Simulation summary

tetragonal Co1 Fe5 Ni4 (P4/mmm, no. 123) / PBEsol / cell volume per atom 11 Å^3/atom
monoclinic Hg3 Mg1 S2 Te2 (Cm, no. 8) / HSE12+SOC / cell volume per atom 30 Å^3/atom
monoclinic Pt1 Se8 Sn2 Zr1 (C2, no. 5) / rVV10 / cell volume per atom 26 Å^3/atom
Rb4K8SbAsBi2 (Imm2) / MACE-MPA-0+D3(BJ) (machine-learned potential) / cell volume per atom 43 Å^3/atom
rhombohedral Cd2 Hg1 Mg1 Te4 (R3m, no. 160) / PBEsol / cell volume per atom 34 Å^3/atom
rhombohedral Nb1 Ta3 V3 (R-3, no. 148) / HSE06 (remark: doubtful: it relaxed to a cell whose proportions differ from the given one's by over 8%) / cell volume per atom 16 Å^3/atom
orthorhombic Ga1 Hf1 Ni2 Sb1 Zr1 (Fdd2, no. 43) / r²SCAN / cell volume per atom 18 Å^3/atom
monoclinic Lu3 O4 P4 Y1 Zn4 (Pm, no. 6) / MACE-MPA-0+D3(BJ) (machine-learned potential) / cell volume per atom 16 Å^3/atom